Simulation summary

Crystal	Space group	System	Functional	Remark	Result
Ba-Ag-Al compound BaAg2Al	-	slab cut parallel to the (11-20) plane, thickness ≈ 11 Å, indices referred to the ordered cell, Cu substituted for the outermost Ag	HSE06	-	density of states within about 0.2 eV of the Fermi level 0.571 states/eV per atom
La-Au-Cu compound LaAuCu4	F-43m	neutral Cu on the Au site, pure-element reservoirs, 24-atom supercell	HSE06	doubtful: it includes the strain energy of another functional's geometry	formation energy 1.0 eV
Ca2AgN	Cmcm	(001) surface, 7.3 Å film	vdW-DF-C09	-	surface energy 1.0 J/m²
germanium monoxide	Pmn21	2D form, N = 4 layers	HSE06	-	electron affinity 3.3 eV
HfZrIr6Ge8	Cm	-	r2SCAN	-	formation energy -0.4 eV per atom
Y-Ag-In compound Y4AgIn	P4/mmm	-	PET-OMat-S (machine-learned potential)	-	formation energy -0.3 eV per atom
germanium diarsenide	Pbam	-	r²SCAN+D3(BJ)	-	hole mass (harmonic mean over directions) 0.410 m_e
Ge9C (100)	Imm2	t_film = 3.8 Å	PBEsol	-	electron affinity 4.3 eV
HfNb2C3 (hafnium niobium carbide)	P-3m1	W dopant on a Nb site, sublattice concentration 1/8	HSE06	doubtful: the cell isn't fully relaxed	density of states within about 0.4 eV of the Fermi level 0.244 states/eV per atom
beta-Al2TiO5	Cmcm	Se substituting for O (next to 2 Al and 1 Ti), 1 in 30	LDA	-	calculated widest gap near the Fermi level 2.038 eV; calculated gap between filled and empty levels 2.038 eV
Ti-Pd-In compound TiPd2In	Fm-3m	(110) face, t_film = 4.5 Å	r2SCAN	-	work function 4.3 eV
Ca-Hf-Pd compound Ca3HfPd4	P4/mmm	-	LDA	doubtful	density of states within about 0.4 eV of the Fermi level 0.512 states/eV per atom
SrBiO2Cl (010)	P21/m	t_film = 8.4 Å	TM	-	electron affinity 2.1 eV
ScCoGe (scandium cobalt germanide)	P-62m	-	PBEsol	-	volume 15 Å³ per atom
Na4InBr5 (sodium indium bromide)	I4/m	(100) face, t_film = 19.2 Å	r2SCAN	-	electron affinity 1.7 eV
Rb2GeClI3	Immm	-	PET-MAD-S 1.6 (machine-learned potential)	-	volume 41 Å³ per atom
GaB3N4	P-43m	-	PBEsol	-	mean electronic relative permittivity 5.001; long-wavelength refractive index (mean over directions) 2.236; birefringence (extraordinary less ordinary index) 0.000
MgFeF4	C2/c	-	PBEsol	-	largest spin moment on one atom 3.495 μB
Sc5In2AlN8 (scandium indium aluminum nitride)	C222	neutral vacancy on the Sc sublattice (site 1 of 4), 48-atom supercell	PBEsol	doubtful	net spin moment of the cell 0.189 μB; largest spin moment on one atom 0.026 μB
Sb2Se	P-3m1	-	rVV10	-	calculated gap between filled and empty levels 0.000 eV
Co-Pt-Ni-Al compound Co2PtNi2Al5	-	slab cut parallel to the (101) plane, thickness ≈ 8 Å, indices referred to the ordered cell	PBEsol	-	density of states within about 0.2 eV of the Fermi level 0.622 states/eV per atom; spin polarisation near the Fermi level -16.19 %; largest spin moment on one atom 1.061 μB
tungsten diarsenide	C2/m	Au dopant on a W site, sublattice concentration 1/12	r²SCAN+SOC	doubtful: it includes the strain energy of another functional's geometry	substitution energy 1.8 eV
BaSr3Ca2Tc2O12	P-4	-	SevenNet-0 (machine-learned potential)	-	formation energy -2.5 eV per atom
GeSiO4	P-421m	-	PBEsol	-	formation energy -2.3 eV per atom